Computed values

GGA-PBEsol predicts that Cu<sub>3</sub>Si<sub>2</sub> (#12) has a density of 6.658 g/cm³, a mean distance to the nearest neighbour of 2.385 Å, a lattice constant a of 7.814 Å, a lattice constant b of 3.427 Å, a lattice constant c of 5.628 Å and a β of the conventional cell of 125.2 °.
PET-OMat-S (machine-learned potential) predicts that BaGa (#166) (-3% axial strain in the [11-20] direction) (remark: without LO-TO splitting) has a top optical phonon of 209 cm⁻¹.